When Mo2NbVSe8 in Pmm2 is calculated with rVV10, the ΔHf is -0.6 eV atom⁻¹.
We ran HSE06 on a F-on-N substitution in La7BiSb2N2 in I4/mmm (25% F) and found that its mean density of states in a window of roughly ±0.4 eV centred on EF is 0.676 states/eV per atom.
When IrRhNi2Al4 in R-3m is calculated with PBEsol, the cell volume per atom is 13 Å^3/atom.
When Li10Ga2SeS7 in Cm (close pair) is calculated with PET-MAD-S 1.6+D3(BJ) (machine-learned potential), the pair association energy (negative favors association) is -0.004 eV.
We ran PBEsol on Ti5Si3 in I4/mcm and found that its mean density of states in a window of roughly ±0.4 eV centred on EF is 1.020 states/eV per atom.
When a Sn-on-In substitution (site 4 of 4) in In6NP5 in Pmm2 (1 in 12) is calculated with r2SCAN, the a-axis lattice constant is 4.076 Å, the lattice constant b is 12.35 Å, the c is 5.716 Å, the mean dopant–neighbour distance over the 4 closest atoms is 2.534 Å and the change in average atomic volume is 0.796 %.
When the (110) face of TiMnRuAl in F-43m (8.4 Å film) is calculated with MS-B86bl (remark: doubtful), the vacuum work function is 4.5 eV.
When the (0001) face of rhombohedral Po (12.6 Å film) is calculated with LDA (remark: doubtful), the E_surf is 0.7 J m⁻².